Computed values

B3LYP-D4/C-PCM with 12 explicit outer waters run on aqueous species TiOCl₃(H₂O)₂⁻, singlet state, octahedral geometry finished: average bond distance r(Ti–Cl) = 2.416 Å, mean distance from titanium to its oxo oxygen atoms = 1.647 Å, average titanium–water bond length = 2.355 Å, count of donated hydrogen bonds to outer-sphere water = 4, number of solute–outer water hydrogen bonds with the solute as acceptor = 9
B3LYP-D4/C-PCM with 12 explicit outer waters run on aqueous [TiCl6]²⁻, octahedral, singlet finished: average bond distance r(Ti–Cl) = 2.369 Å, count of donated hydrogen bonds to outer-sphere water = 0.00, number of solute–outer water hydrogen bonds with the solute as acceptor = 5